DFT results

hydroxylated wz-ZnO(0001) (5.6 μ-OH nm⁻²), surface Zn atom (bonded to 4 O; 1.4 Å below the adsorbate-free surface's top heavy atom) beside intact adsorbed SiMe3(NMe2), coverage 0.92 per nm²
functional: r²SCAN+rVV10
remark: the slab has an unscreened polarization field; a bond of the surface opens
Zn-O bond length (min): 1.94 Å
largest bond length d(Zn–O): 2.13 Å